DFT results

Task: estimate the PBE+D3 result for ordered In0.5Al0.5P0.5As0.5 (R3m) (+6.75% shear strain between [1-100] and [0001]).
Answer: lowest zone-centre optic mode frequency (negative when imaginary) 63.16 cm-1

Task: estimate the HSEsol result for ordered Mg0.75Zn0.25O (Cmmm).
Answer: calculated bandgap energy 5.15 eV